Computed values

When tetragonal strontium lanthanum rhodium antimonide (Sr2LaRh4Sb3) in P-4m2 is calculated with OFR2, the density of states within about 0.4 eV of the Fermi energy is 0.658 states/eV per atom.
We ran DFT (PBEsol) on the (11-20) surface plane of rhombohedral intermetallic HfPd4Al3 in R-3m (6.6 Å film) and found that its density of states within about 0.2 eV of the Fermi energy is 0.425 states/eV per atom.
When ZrGe in Cmcm is calculated with r2SCAN meta-GGA, the cell length a is 3.829 Å, the lattice parameter b is 10.14 Å and the c-axis length is 3.868 Å.
We ran r2SCAN meta-GGA on a (100) film of intermetallic PtPdZn4 (about 8 Å thick (on the ordered crystal's own axes), with Cd for the outermost Zn) and found that its density of states within about 0.2 eV of the Fermi energy is 0.332 states/eV per atom.
We ran r2SCAN meta-GGA on the (001) surface of TiTaSb in I4/mmm (21.4 Å film) and found that its avg. NN distance r_NN is 2.832 Å, its film thickness (nucleus to nucleus) is 18.76 Å and its shortest nearest-neighbor distance is 2.802 Å.
When a neutral native O interstitial (O_i) in tetragonal calcium sulfate in I41/a (24-atom cell) is calculated with HSE06 hybrid DFT, the computed largest eigenvalue gap in the neighborhood of the Fermi level is 6.990 eV and the computed energy gap between occupied and unoccupied states is 6.990 eV.
When the (100) surface of Ba2InO3F in P4/nmm (4.2 Å film) is calculated with r2SCAN meta-GGA, the avg. NN distance r_NN is 2.312 Å, the film thickness (nucleus to nucleus) is 2.320 Å and the shortest nearest-neighbor distance is 2.084 Å.
When trigonal neptunium trihydride in P-3m1 is calculated with optPBE-vdW, the density of states within about 0.4 eV of the Fermi energy is 0.884 states/eV per atom and the maximum local spin moment is 3.505 μ_B.
When a Mg dopant on a Si site (Mg_Si) in orthorhombic beryllium silicon nitride in Pna21 (1 in 16) is calculated with HSE06 hybrid DFT, the computed largest eigenvalue gap in the neighborhood of the Fermi level is 5.200 eV, the computed energy gap between occupied and unoccupied states is 0.288 eV, the net spin magnetisation per cell is 2 μ_B and the maximum local spin moment is 0.470 μ_B.
When monoclinic Sb3AsS6 in P21/m is calculated with HSE06+D3(BJ), the computed largest eigenvalue gap in the neighborhood of the Fermi level is 0.833 eV and the computed energy gap between occupied and unoccupied states is 0.833 eV.
When the (100) surface of Rb2NiCl5 in I4mm (14.1 Å film) is calculated with r2SCAN+rVV10, the magnetic moment per atom is 0.12 μB/atom.
We ran DFT-LDA on Cu substituting for Ge in ilmenite-type ZnGeO3 in R-3 (1 in 8) and found that its net spin magnetisation per cell is 1 μ_B and its maximum local spin moment is 0.468 μ_B.